{"formula": "tetragonal CdHg4Se5", "sg": "I-4m2", "xc": "PBEsol", "net spin moment [μ_B/atom]": 0.00}
{"formula": "tetragonal NiEuSi3", "sg": "I4mm", "xc": "r2SCAN", "G [GPa]": 68, "Young modulus [GPa]": 168}
{"formula": "Fe3CoAl4", "sg": "P4/mmm", "case": "double counting: fixed, kelvin: 600, wavelength: 633", "xc": "r2SCAN+DMFT at 600 K with a fixed double counting, paramagnetic, from the conductivity under 0.5 eV", "DMFT plasma energy from the partial conductivity sum rule with a cutoff of 0.5 eV [eV]": 3.99}
{"formula": "(010) orthorhombic Sn4Y3 surface", "sg": "Cmcm", "xc": "r2SCAN", "surface energy γ [J/m²]": 0.80}
{"formula": "(5-3-22) rhombohedral Zn6Ag12Mg surface", "sg": "R-3", "xc": "r2SCAN", "surface energy γ [J/m²]": 1.04}
{"formula": "hexagonal InBiO2", "sg": "P63/mmc", "xc": "r2SCAN+rVV10", "density ρ [g/cm^3]": 8.90, "signed distance to the hull of all other phases (positive above) [meV atom⁻¹]": 59, "crystal binding energy relative to isolated atoms [eV/atom]": 4.14, "total DOS at the Fermi energy [per eV per atom]": 0.13}
{"formula": "cubic Cr4AlAgSe8", "sg": "F-43m", "xc": "r2SCAN", "elongation of the Wulff shape": 1, "Wulff shape flatness": 1, "percentage of total facet area from the dominant form in the equilibrium morphology [%]": 62, "average surface energy γ_avg of the Wulff particle [J/m²]": 0.59, "formation energy of a 5 nm nanoparticle [eV/atom]": -0.721, "Wadell sphericity of the Wulff polyhedron": 0.94}
{"formula": "Ti8C3N4", "sg": "C2/m", "xc": "r2SCAN", "G [GPa]": 182, "Young modulus [GPa]": 441}
{"formula": "MgCd2S3", "sg": "Cmc21", "case": "gap: HSE06, wavelength: 450, thickness: 500", "xc": "r2SCAN with independent particles and HSE06's gap, at 450 nm", "n at 450 nm (for ħω < direct Eg)": 2.39, "birefringence Δn at 450 nm for a photon energy below the direct gap": 0.013}
{"formula": "Fe3Si2", "sg": "R-3m", "xc": "r2SCAN", "E_form [eV/atom]": -0.18}
{"formula": "cubic Co21Hf2B6", "sg": "Fm-3m", "xc": "r2SCAN", "density ρ [g/cm^3]": 9.45, "signed distance to the hull of all other phases (positive above) [meV atom⁻¹]": 44, "crystal binding energy relative to isolated atoms [eV/atom]": 5.36, "total DOS at the Fermi energy [per eV per atom]": 0.95}
{"formula": "Yb3Ge5", "sg": "P-62m", "xc": "r2SCAN", "density ρ [g/cm^3]": 8.56, "signed distance to the hull of all other phases (positive above) [meV atom⁻¹]": -14, "crystal binding energy relative to isolated atoms [eV/atom]": 3.84, "total DOS at the Fermi energy [per eV per atom]": 0.68, "observed": "density 8.77 g/cm³ (Th3Pd5 type, X-ray diffraction)"}
{"formula": "monoclinic GaMg2PN4", "sg": "Pc", "xc": "r2SCAN", "net spin moment [μ_B/atom]": 0.00}
{"formula": "rhombohedral Rh3NiSr2", "sg": "R-3m", "xc": "r2SCAN", "G [GPa]": 38, "Young modulus [GPa]": 102}
{"formula": "monoclinic FeSbTe", "sg": "P21/c", "xc": "r2SCAN", "lowest antisite pair formation energy [eV]": 0.04}
{"formula": "monoclinic In2Cu2SeS3", "sg": "C2", "xc": "HSE06", "calculated minimum vertical gap between the valence and conduction bands [eV]": 1.18, "density ρ [g/cm^3]": 4.94, "signed distance to the hull of all other phases (positive above) [meV atom⁻¹]": 4, "observed": "CuInS1.5Se0.5 (alloy, I-42d): band gap 1.3 eV (film, spray pyrolysis)"}
{"formula": "monoclinic TaSr2N3", "sg": "C2/c", "case": "neutral Ta-site vacancy, Ta-rich", "xc": "r2SCANh", "defect formation energy [eV]": 7.24}
{"formula": "monoclinic Al2Mg2Po5", "sg": "C2", "xc": "HSE06", "calculated energy band gap [eV]": 1.54}
{"formula": "cubic NiBiSe", "sg": "P213", "xc": "r2SCAN+rVV10", "net spin moment [μ_B/atom]": 0.00}
{"formula": "orthorhombic Bi3ScBa3", "sg": "Cmce", "case": "Sc-site Cu", "xc": "the study of a defect (r2SCAN+rVV10, against HSE06's band edges, with one trapped carrier's self-interaction removed)", "defect formation energy at mid-gap under the most favorable growth conditions [eV]": 1.17}
{"formula": "cubic Mn2Lu2O7", "sg": "Fd-3m", "xc": "HSE06", "V/N [Å^3/atom]": 10.7}
{"formula": "half-Heusler MgLiSb", "xc": "r2SCAN", "B0 [GPa]": 40}
{"formula": "orthorhombic GaBa4Ge3", "sg": "Pmm2", "xc": "r2SCAN", "remark": "the magnetic order is undecided", "maximum on-site magnetic moment [μB]": 0.08, "magnetisation μ0M [T]": 0.02, "magnitude of the spin polarization at the Fermi level [%]": 33}
{"formula": "monoclinic ZnSrGe2", "sg": "P21/m", "xc": "r2SCAN+rVV10", "B0 [GPa]": 60}
{"formula": "triclinic Ta8La7SbO8N16", "sg": "P1", "xc": "HSE06", "calculated energy band gap [eV]": 2.15}
{"formula": "Sr8P5F", "sg": "P1", "xc": "HSE06", "calculated minimum vertical gap between the valence and conduction bands [eV]": 1.54, "calculated SOC-corrected band gap [eV]": 1.53}
{"formula": "rhombohedral Sr2PbAs2O8", "sg": "R-3m", "xc": "HSE06 with spin-orbit coupling", "calculated energy band gap [eV]": 4.90}
{"formula": "anhydrite (CaSO4)", "sg": "Cmcm", "xc": "r2SCAN", "clamped-ion permittivity ε∞ computed with the r2SCAN functional": 2.59, "observed": "electronic permittivity 2.5 (anhydrite, polycrystal, at optical frequencies)"}
{"formula": "monoclinic Sc4SiTe3", "sg": "P2/c", "xc": "r2SCAN", "calculated energy band gap [eV]": 0.00}
{"formula": "MnIn8V7O32", "sg": "Fmm2", "xc": "r2SCAN", "remark": "the magnetic order is undecided", "maximum on-site magnetic moment [μB]": 1.40, "magnetisation μ0M [T]": 0.04, "energy change from FM to the most stable non-FM ordering [meV per magnetic atom]": 0.0}
{"formula": "rhombohedral Ag3LaS3", "sg": "R-3", "xc": "r2SCAN", "V/N [Å^3/atom]": 22.9}
{"formula": "cubic AlKO2", "xc": "r2SCAN+rVV10", "net spin moment [μ_B/atom]": 0.00}